First-principles data

crystal  space group  functional  remark  mixing enthalpy with respect to R-3m NaFeO₂ and R-3m LiFeO₂ [meV per atom]
Na2LiFe3O6  C2/m  HSE  doubtful: the cell and its end members may not have kept one structure  18.10
NaLi₂Fe₃O₆  No. 12  r²SCAN  doubtful: the cell and its end members may not have kept one structure  18.98